Formula & Symmetry & Case & Method & (+1/0) charge transition level above the VBM [eV] & Donor ionization energy (+1/0) [eV] & Acceptor ionization energy (0/-1) [eV] & (0/-1) charge transition level below the CBM [eV] & (-1/-2) charge transition level above the VBM [eV] & (-1/-2) charge transition level below the CBM [eV] \\
\hline
cubic Ca₃AsCl₃ & No. 221 & As_{Cl} & DD-RSH-CAM & 0.99 & 2.68 & 1.31 & 2.36 & 2.73 & 0.94 \\